Ba3Sn2TiO9 [P4/mmm] | PBEsol | mh* (harmonic average over directions): 1.387 m₀